gallium vanadium oxide GaV3O9 in P21/m by hybrid DFT (HSE06) → n-type Fermi surface complexity factor Nv*K* from HSE06 2.2, effective mass m* of electrons along the axis of smallest mass from the HSE06 hybrid functional 0.47 m0, HSE06 electron effective mass along the heaviest direction 7.68 m0, HSE06 minimum direct CB1–CB2 splitting near the CBM 0.24 eV, assured electron complexity factor (HSE06) 1.9, assured HSE06 electron DOS effective mass 1.68 m0
NbAl3Ca3Si2O14 in P321 by hybrid DFT (HSE06) → n-type Fermi surface complexity factor Nv*K* from HSE06 2.9, effective mass m* of electrons along the axis of smallest mass from the HSE06 hybrid functional 1.21 m0, HSE06 minimum direct CB1–CB2 splitting near the CBM 0.07 eV, assured electron complexity factor (HSE06) 2.3, assured HSE06 electron DOS effective mass 4.63 m0, HSE06 minimum same-k energy spacing from the lowest conduction band to the next near the conduction band minimum (up to 5 eV) 0.07 eV
ZrGeO4 in I41/a by hybrid DFT (HSE06) → n-type Fermi surface complexity factor Nv*K* from HSE06 5.6, effective mass m* of electrons along the axis of smallest mass from the HSE06 hybrid functional 0.82 m0, HSE06 electron effective mass along the heaviest direction 3.40 m0, HSE06 minimum direct CB1–CB2 splitting near the CBM 0.42 eV, assured electron complexity factor (HSE06) 5.6, assured HSE06 electron DOS effective mass 3.47 m0
TiO5S in Pnma by hybrid DFT (HSE06) → n-type Fermi surface complexity factor Nv*K* from HSE06 7.5, effective mass m* of electrons along the axis of smallest mass from the HSE06 hybrid functional 0.41 m0, HSE06 minimum direct CB1–CB2 splitting near the CBM 0.00 eV, assured electron complexity factor (HSE06) 5.1, assured HSE06 electron DOS effective mass 3.42 m0, HSE06 minimum same-k energy spacing from the lowest conduction band to the next near the conduction band minimum (up to 5 eV) 0.00 eV
cadmium zinc oxide Cd2ZnO3 in Imm2 by hybrid DFT (HSE06) → n-type Fermi surface complexity factor Nv*K* from HSE06 0.9, effective mass m* of electrons along the axis of smallest mass from the HSE06 hybrid functional 0.18 m0, HSE06 electron effective mass along the heaviest direction 0.19 m0, assured electron complexity factor (HSE06) 0.9, assured HSE06 electron DOS effective mass 0.18 m0
cubic double perovskite WMgBa2O6 by hybrid DFT (HSE06) → n-type Fermi surface complexity factor Nv*K* from HSE06 3.9, effective mass m* of electrons along the axis of smallest mass from the HSE06 hybrid functional 1.21 m0, HSE06 electron effective mass along the heaviest direction 1.21 m0, HSE06 minimum direct CB1–CB2 splitting near the CBM 0.67 eV, assured electron complexity factor (HSE06) 3.9, assured HSE06 electron DOS effective mass 3.01 m0
BeZnGe2N4 in Pc by hybrid DFT (HSE06) → n-type Fermi surface complexity factor Nv*K* from HSE06 1, effective mass m* of electrons along the axis of smallest mass from the HSE06 hybrid functional 0.27 m0, HSE06 electron effective mass along the heaviest direction 0.30 m0, HSE06 minimum direct CB1–CB2 splitting near the CBM 1.87 eV, assured electron complexity factor (HSE06) 1, assured HSE06 electron DOS effective mass 0.28 m0
wakefieldite (VYO4) by hybrid DFT (HSE06) → n-type Fermi surface complexity factor Nv*K* from HSE06 1, effective mass m* of electrons along the axis of smallest mass from the HSE06 hybrid functional 0.92 m0, HSE06 electron effective mass along the heaviest direction 1.29 m0, HSE06 minimum direct CB1–CB2 splitting near the CBM 0.76 eV, assured electron complexity factor (HSE06) 1, assured HSE06 electron DOS effective mass 1.11 m0
zinc aluminum oxide Zn2Al2O5 in R3m by hybrid DFT (HSE06) → n-type Fermi surface complexity factor Nv*K* from HSE06 1, effective mass m* of electrons along the axis of smallest mass from the HSE06 hybrid functional 0.35 m0, HSE06 electron effective mass along the heaviest direction 0.36 m0, HSE06 minimum direct CB1–CB2 splitting near the CBM 1.72 eV, assured electron complexity factor (HSE06) 1, assured HSE06 electron DOS effective mass 0.35 m0
MgGa2GeN4 in I-42m by hybrid DFT (HSE06) → n-type Fermi surface complexity factor Nv*K* from HSE06 1, effective mass m* of electrons along the axis of smallest mass from the HSE06 hybrid functional 0.23 m0, HSE06 electron effective mass along the heaviest direction 0.23 m0, HSE06 minimum direct CB1–CB2 splitting near the CBM 0.99 eV, assured electron complexity factor (HSE06) 1, assured HSE06 electron DOS effective mass 0.22 m0
BaTe2O6 in Cmcm by hybrid DFT (HSE06) → n-type Fermi surface complexity factor Nv*K* from HSE06 1.1, effective mass m* of electrons along the axis of smallest mass from the HSE06 hybrid functional 0.68 m0, HSE06 electron effective mass along the heaviest direction 1.57 m0, HSE06 minimum direct CB1–CB2 splitting near the CBM 1.5 eV, assured electron complexity factor (HSE06) 1.1, assured HSE06 electron DOS effective mass 1.15 m0